ωB97M-V/SMD//B3LYP-D4 gives the intermediate in the aqueous cleavage of the Si-N bond of Si(OH)3-NHSiH3 (a cluster model of silicon nitride) by two HF (3 further explicit waters, etchant at 1 mol/L, its parts already together, associative path; at this point: adduct) a Si(central)–N(leaving) Wiberg index of 0.40, a charge of the central Si in Knizia's intrinsic atomic orbital scheme of 1.90 e, an intrinsic atomic orbital (IAO) charge of the departing nitrogen of -0.94 e and a new-bond Si–F Wiberg index of 0.52. CCSD(T)//ωB97X-D3(BJ) predicts that the reaction AlCl(NH₂)(g) + e⁻ → AlCl(g) + NH₂⁺(g) + 2e⁻ (remark: not checked against measurements) has a thermodynamic energy threshold E_thr at 0 K of 13.59 eV. r²SCAN gives the γ-line for a rigid shift of 1/2[11̄0] on the (111) plane of aluminum arsenide (F4̄3m) (shuffle-set slip, in-plane biaxial strain of −2% (negative = compressive)) (remark: not checked against measurements) an unstable SFE with out-of-plane relaxation only of 1188 mJ/m², a position of the unstable stacking fault as a fraction of the slip vector (normal relaxation only) of 0.5 and a peak restoring shear stress from the GSFE curve, normal-only relaxation of 10.10 GPa. r²SCAN+rVV10 predicts that one Mo atom on free-standing pristine graphene sheet under 2% biaxial tension (remark: not checked against measurements; assumes that the spin changes freely) has a permeation barrier across the sheet, referenced to the landing site of 6.43 eV. transition-state theory on optB88-vdW//r²SCAN+rVV10 gives the reaction Ru(cymene)(chd) → Ru(cymene)* + chd (Ru(cymene)(chd) = (1,3-cyclohexadiene)(p-cymene)ruthenium) on amorphous Al₂O₃ surface with an OH density of 7.2 nm⁻² (1.11 nm² surface unit cell, gas-phase pressure of 10 Pa) (remark: r2SCAN+rVV10 missed its lab check on sticking probabilities; a lower path may exist; crowded by its periodic images; includes a surface proton's move; one patch of a glass that a learned potential made; the products lie above the transition state; the saddle may be that of another motion; the slab has a lower form; with estimated vibrations) a decadic logarithm of the rate coefficient in s⁻¹ for reaction out of the adsorbed state at 250 °C of -1.5. LDA on r²SCAN+rVV10 geometries gives a Pbcn HfO₂ (100) slab in vacuum (6 cation layers) (Miller indices referred to a 4.9 × 5.7 × 5.2 Å cell, 1 H₂O adsorbed per 30 Å² surface cell on each side) (remark: not checked against measurements) an E_form from bulk monoclinic P21/c and free molecular H₂O at 0 K of 445.2 meV per cation and a parent-crystal ΔE vs. bulk monoclinic (P21/c) of 184.9 meV per cation. r²SCAN ΔSCF on r²SCAN+rVV10 geometries gives a surface O atom (bonded to Ga, and to Si of the adsorbate; 1.0 Å below the adsorbate-free surface's top heavy atom) beside reacted SiCl4 (split into Cl3Si (on O) and Cl (on Ga)) on OH-terminated amorphous InGaZnO₄ (6.9 OH nm⁻²) (surface coverage 0.86 nm⁻²) (remark: its lab check passed, but had no case like this; one small patch, and a learned potential made the glass; the surface is metastable, as it has a lower form; other products may be lower) an EB(O 1s) (adsorbate-free surface E_vac = 0, calibrated to one experimental line) of 536.30 eV, an O 1s binding energy shift relative to the substrate peak of 1.75 eV, an initial-state term of ΔEB(O 1s) relative to the substrate line of 0.85 eV and an O 1s final-state shift vs. the substrate line of 0.90 eV. r²SCAN + T-matrix and Boltzmann transport gives Mn on Si's site in 4H-SiC (P63mc) (4H polytype, quasi-cubic (k) Si site, charge -2, 5 unpaired electrons, no free-carrier scattering, 1e20 defects/cm³, averaged over directions) (remark: this method missed its lab check on dopants that give free carriers; the defect's scattering is probably a little low; leaves out scattering by the defect's spin or reorientation) a κph at T = 200 K of 376 W m⁻¹ K⁻¹, a κph at T = 400 K of 149 W m⁻¹ K⁻¹ and a κph at T = 600 K of 99.1 W m⁻¹ K⁻¹. TASK on r²SCAN geometries gives InAs (F-43m) with O on 6.25% of the As sites (1.1×10²¹ cm⁻³) (periodic array of neutral dopants, at the undoped r2SCAN+rVV10 lattice, no spin-orbit coupling) (remark: not checked against measurements; its carriers are neither clearly free nor bound) a VBM shift upon doping, with host-core alignment of -0.133 eV, a remaining spectral weight at the top of the valence band of 85 % and an atom-projected weight of O at the valence band edge EV of 1.7 %. transition-state theory on rev-vdW-DF2 gives a single Rh adatom on diamond(111), with one H on each top C atom (remark: the same calculation in r2SCAN+rVV10 missed its lab check on barriers; it has partly or wholly broken a bond of the surface; the prefactor is assumed, and may be tenfold off) a single-path hopping rate in the most favourable direction at 25 °C of 1.9e-07 s⁻¹, a single-path hopping rate in the most favourable direction at 100 °C of 0.0020 s⁻¹, a single-path hopping rate in the most favourable direction at 250 °C of 83 s⁻¹ and a single-path hopping rate in the most favourable direction at 400 °C of 32000 s⁻¹. r²SCAN predicts that vacancy-mediated migration of W in dimolybdenum nitride (I4₁/amd) (on the Mo sublattice, in a pair with one Mo vacancy) has a q_Bader(W) at the transition state of 0.89 e, a magnetic moment of W at the transition state of 0.0 μ_B, a relaxation volume at the saddle point of 1.7 Å3, a minimum W-N distance at the transition state of 2.09 Å and a minimum W-Mo distance at the transition state of 2.65 Å. RPBE predicts that L12 ZrIr3 (Pm-3m) (remark: not checked against measurements) has a squared Drude plasma energy of 35.2 eV².